Computed values

When the (101) tetragonal La2Pd2Ge surface in P4/mbm (10.6 Å film) is calculated with MACE-MPA-0 (machine-learned potential), the surface formation energy is 0.85 J/m^2.

We ran DFT-HSE06 on MgZnSi2O6 in C2/c and found that its E_form is -2.65 eV/atom.

When Mn substituting for Fe (next to 8 Fe) in Fe5Co3 in R-3m (1 in 20) is calculated with SOGGA, the near-Fermi-level density of states (DOS, window half-width ≈ 0.4 eV) is 0.692 states/eV per atom, the near-EF spin polarization is -27.42 %, the total spin magnetic moment of the cell is 73.6 μ_B and the maximum atom-resolved spin moment is 2.745 μ_B.

When the (110) tetragonal TaMo surface in P4mm (6.8 Å film) is calculated with EAM (force field), the surface formation energy is 2.11 J/m^2.

When the (100) tetragonal Zr5Cu2Al surface in I4/mmm (10.7 Å film) is calculated with BEEF-vdW, the computed E_gap is 0.00 eV.

When trigonal La3Bi2Te in P-3m1 is calculated with MS0, the near-Fermi-level density of states (DOS, window half-width ≈ 0.4 eV) is 0.387 states/eV per atom.

When triclinic GaAlBP3 in P1 is calculated with PET-OMat-S (machine-learned potential), the bulk modulus B is 98 GPa.

We ran DFT-PBEsol on Au substituting for Ag (site 2 of 3) in Co5Ag3 in P3m1 (8.33% Au) and found that its near-Fermi-level density of states (DOS, window half-width ≈ 0.4 eV) is 0.914 states/eV per atom, its near-EF spin polarization is -65.01 %, its total spin magnetic moment of the cell is 33.1 μ_B and its maximum atom-resolved spin moment is 1.753 μ_B.

We ran HSE12 on the (0001) rhombohedral Bi2S3 surface in R-3c (9.3 Å film) and found that its EA is 3.32 eV.

We ran DFT (LDA) on N substituting for O (site 1 of 3) in Sr3V2O5H2 in Immm (20% N) (remark: not the ground state) and found that its near-Fermi-level density of states (DOS, window half-width ≈ 0.4 eV) is 0.298 states/eV per atom, its near-EF spin polarization is 28.17 %, its total spin magnetic moment of the cell is 2.494 μ_B and its maximum atom-resolved spin moment is 1.139 μ_B.

We ran PET-MAD-S 1.6 (machine-learned potential) on a neutral Be-site vacancy (4-fold site) in rhombohedral NaBe4As3 in R-3m (32-atom cell, from the pure elements) and found that its defect formation enthalpy ΔHf is 0.68 eV.

We ran DFT-PBEsol on a neutral Ag-site vacancy (14-fold site) in rhombohedral Mg3Ag4Al in R-3m (32-atom cell) and found that its near-Fermi-level density of states (DOS, window half-width ≈ 0.4 eV) is 0.284 states/eV per atom.

When the (001) tetragonal Na4UO5 surface in I4/m (6.9 Å film) is calculated with N12, the surface formation energy is 0.48 J/m^2.

When the (110) surface of MnCoO4 in Imma (6.0 Å film) is calculated with r2SCAN+rVV10, the maximum atom-resolved spin moment is 2.623 μ_B.

We ran DFT-PBEsol on cubic Ir4InSe8 in F-43m and found that its softest optical mode frequency at q = 0 (negative if unstable) is 78.57 cm^-1.

We ran PET-OMat-S (machine-learned potential) on a Cd-for-In substitution (site 5 of 5) in monoclinic In7GaTe8 in C2 (1 in 14) and found that its energy of substitution is 0.24 eV.

We ran DFT-r2SCAN on a film with its surfaces parallel to the (010) planes of Fe2CoPt3 (about 11 Å thick ({110} on the underlying tetragonal axes), with Ru for the outermost Fe) and found that its computed E_gap is 0.00 eV.

We ran DFT-r2SCAN on cubic V15Ru in Pm-3m and found that its near-Fermi-level density of states (DOS, window half-width ≈ 0.4 eV) is 1.423 states/eV per atom.

When the (11-20) trigonal K2SiH6 surface in P-3m1 (10.6 Å film) is calculated with PET-OMAD-S (machine-learned potential), the surface formation energy is 0.41 J/m^2.

When the (0001) rhombohedral Nb2Co3Zn2 surface in R-3m (6.3 Å film) is calculated with BLYP, the near-Fermi-level density of states (DOS, window half-width ≈ 0.2 eV) is 0.472 states/eV per atom and the maximum atom-resolved spin moment is 0.017 μ_B.

When the (10-11) rhombohedral HfNiSi surface in R-3m (10.5 Å film) is calculated with r2SCAN+rVV10, the E_vac − EF is 4.09 eV.

We ran BEEF-vdW on the (010) monoclinic Zr3Co2Ga4 surface in C2/m (8.1 Å film) (remark: doubtful: it includes the strain energy of another functional's geometry) and found that its surface formation energy is 1.82 J/m^2.

When a neutral Ru-site vacancy in tetragonal Hf3Ru2Ir in P4/mmm (24-atom cell) is calculated with r2SCAN-L, the near-Fermi-level density of states (DOS, window half-width ≈ 0.4 eV) is 0.456 states/eV per atom.

When a Co-for-Au substitution in tetragonal Ba5Au2O8 in I4/mmm (1 in 4) is calculated with DFT-r2SCAN, the cell parameter a is 8.601 Å, the cell parameter along the c axis is 7.011 Å, the average distance from the dopant site to its 4 nearest neighbors is 1.861 Å and the volume change per atom is -1.397 %.